Calculated properties

Within r2SCAN+rVV10, the reaction SnH4(g) + H* → SnH3* + H2(g) (exchange with a surface group; the molecule's Sn atom gives one of its own H atoms to the leaving group, and takes the surface's) at a surface Si atom on hydrogen-terminated Si(111) surface (1.15 nm² cell) is found to have a change in slab dipole per cell along the outward normal from before to after the step, once any volatile product has left of -0.02 e Å.
The etch step (*O)3SiF + HF(g) → (*O)2SiF2 + *OH (HF breaking the Si-O back bond; biaxially strained by +2%) on single-silanol-terminated (101) surface of α-cristobalite SiO₂ with a hydroxyl density of 4.9 nm⁻² (1.70 nm² cell) was studied in r2SCAN+rVV10, where its Δμ_⊥ per cell (initial surface → adsorbed products, outward positive) equals 0.08 e Å.